DFT results

We ran PBEsol + spin-orbit coupling on NiAs-type RhBi (P6₃/mmc) and found that its TCR at 300 K is 0.34 % per K, its resistivity ρ at T = 77 K is 6.8 μΩ-cm, its resistivity of a 8 nm nanowire along the most favorable of the three axes at 300 K is 39 μΩ-cm, its electronic mean free path λ at T = 300 K weighted by contribution to the current is 3.5 nm, its Drude lifetime τ_D at T = 300 K is 4.8 fs and its Wiedemann–Franz electronic thermal conductivity at 300 K is 23 W/mK.